Computed values

r2SCAN+rVV10 predicts that B1 yttrium bismuthide(100) has a work function of 4.0 eV. r2SCAN meta-GGA gives the (110) surface of HfV47N24 (space group Cm) a specific surface energy of 3.0 J/m^2. r2SCANh gives Zn12SnGe5O24 (space group P1, no. 1) a theoretical direct band gap of 3.48 eV, a theoretical band gap in the presence of spin-orbit coupling of 3.48 eV, a crystal density of 4.87 g/cm3 and an energy relative to the most stable decomposition products of 32 meV atom⁻¹. HSE06 hybrid DFT predicts that sodium orthoniobate (space group C2/m, no. 12) has a theoretical energy band gap of 5.6 eV. RPBE gives the (101) surface of Mg14AgAl (space group P4/mmm) an adsorption energy of atomic hydrogen at the GGA-RPBE level of -0.09 eV. r2SCAN+rVV10 gives GaTiTaO6 (space group P4_2nm, no. 102) a V/N of 11 A^3/atom. r2SCAN meta-GGA predicts that CoIr3(111) (space group Pm-3m, no. 221) has a specific surface energy of 2.3 J/m^2. r2SCAN meta-GGA gives Y12Ag5In (space group Immm, no. 71) an average energy of a set of vacancies of 1.35 eV. r2SCAN meta-GGA gives Sr3HoRhO6 (space group R-3c, no. 167) an electronic part of the relative permittivity at the r²SCAN level of 4.43. HSE06 hybrid DFT gives MgCdSn2P4 (space group I-4, no. 82) a theoretical energy band gap of 1.7 eV. an optimally tuned hybrid with spin-orbit coupling predicts that MgBe2Te3 (space group Cc) has a theoretical energy band gap of 3.1 eV. optB88-vdW predicts that Ge3Te4 (space group R-3m, no. 166) has a V/N of 28 A^3/atom. r2SCAN meta-GGA predicts that the (021) surface of BaPd5Sn3 (space group Cmcm) has a work function of 3.6 eV. r2SCAN meta-GGA gives CaIrIn2 (space group Cmcm, no. 63) a crystal density of 8.57 g/cm3, a cohesive energy of 4.06 eV atom⁻¹ and a Fermi-level density of states of 0.486 per eV per atom. r2SCAN meta-GGA predicts that Fe2Al3 (space group I4/mmm, no. 139) has a crystal density of 5.15 g/cm3, an energy relative to the most stable decomposition products of 56 meV atom⁻¹, a cohesive energy of 4.22 eV atom⁻¹ and a Fermi-level density of states of 0.54 per eV per atom. HSE06 hybrid DFT gives Rb4SnO4 (space group P-1, no. 2) a theoretical energy band gap of 3.8 eV.